Simulation summary

| Formula | Case | Method | Remark | Si(attacked)–H(leaving) distance [Å] | d(Si–O) between the attacked atom and the O from the molecule [Å] | Distance between the O of the molecule and the transferred H [Å] | H–H distance between the leaving and transferred atoms [Å] |
|---|---|---|---|---|---|---|---|
| non-crystalline SiCN hydrogenated to 39 at.% H (cell formula Si36N22C28H54) | reaction Si-H + H2O → Si-OH + H2 of one molecule with one Si-H bond, at one 1.49 Å bond picked as typical, with the attacked Si bonded to 1 H, 1 N and 2 C, and the leaving H to 1 Si, with the molecule beside it, before it reacts | r²SCAN+rVV10 | the glass is a bond-switching model | 1.49 | 5.80 | 0.98 | 6.46 |